SrCuP (P-6m2) by PBEsol => calculated band gap 0.00 eV
NpSb (Fm-3m) by PBEsol => calculated band gap 0.00 eV
Ag7Cu3(110) (P4/mmm), film 8.1 angstroms in thickness by HSE06 => calculated band gap 0.00 eV
Ni2SeS3 (P-3m1) by LDA => calculated band gap 0.00 eV
Pt2AgZn2(100) (P4/mbm), film 11.0 angstroms in thickness by HSEsol => calculated band gap 0.00 eV
HfN(10-10) (P63/mmc), film 8.1 angstroms in thickness by HSE06 => calculated band gap 0.00 eV [expt.: bulk HfN (Fm-3m): band gap = 0 eV (a metal, no gap)]
LiSeAsS (Cm) by HSEsol => calculated band gap 0.67 eV
Cu3In (P63/mmc), (0001) surface, 8.6 Å film by MS-PBEl => calculated band gap 0.00 eV